BaAu2SiSeS3 in P1 by r²SCAN+rVV10 and r²SCAN -> maximum clamped-film piezoelectric constant e31,f 0.29 C/m2, highest figure of merit for piezoelectric energy harvesting 0.71 GPa
BaAg2HfSe4 in I222 by r²SCAN+rVV10 and r²SCAN -> maximum clamped-film piezoelectric constant e31,f 0.39 C/m2, highest figure of merit for piezoelectric energy harvesting 1.2 GPa
Ba2GeS5 in Cm by r²SCAN+rVV10 and r²SCAN -> maximum clamped-film piezoelectric constant e31,f 0.68 C/m2, highest figure of merit for piezoelectric energy harvesting 4.2 GPa
Ag2HgGeSe2S2 in C2 by r²SCAN+rVV10 and r²SCAN -> maximum clamped-film piezoelectric constant e31,f 0.73 C/m2, highest figure of merit for piezoelectric energy harvesting 4.0 GPa
RbOH·H2O in Cmc21 by r2SCAN -> maximum clamped-film piezoelectric constant e31,f 0.23 C/m2, highest figure of merit for piezoelectric energy harvesting 1.2 GPa